Computed values

OsP4 (C2221) by DFT-r2SCAN -> volume 15.6 Å3/atom
WTiCN (R3m), under 7.5 GPa pressure by PBEsol+DMFT -> maximum long-time d-shell magnetic moment in the paramagnetic phase 0.073 Bohr magnetons, largest instantaneous d-shell moment m_inst 1.491 Bohr magnetons, quasiparticle mass enhancement factor m*/m_b 1.047